First-principles data

Calculations on P replacing N (PN) (site 1 of 5) in TaW3MoN5 [No. 156] (on 1 of 20 sublattice sites) with GAM yield a density of electronic states g(E) within roughly 0.4 eV on either side of the Fermi level of 0.456 states/eV per atom.
With HSE, we obtain for Pt4LiCu11 [No. 38] (closely spaced dopants) a density of electronic states g(E) within roughly 0.4 eV on either side of the Fermi level of 0.252 states/eV per atom.
With N12, we obtain for Pb replacing Bi (PbBi) in Cu4Sn3Bi [No. 25] (on 1 of 4 sublattice sites) a density of electronic states g(E) within roughly 0.4 eV on either side of the Fermi level of 0.351 states/eV per atom.
With GGA-PBEsol, we obtain for Sb substituting for Mn in theta-MnN [I4/mmm] (1 in 16) a density of electronic states g(E) within roughly 0.4 eV on either side of the Fermi level of 0.538 states/eV per atom, a spin polarisation near the Fermi level of 1.26 %, a total spin moment m_s of the cell of 2.896 μB and a max. atomic spin moment m_s of 2.862 μB.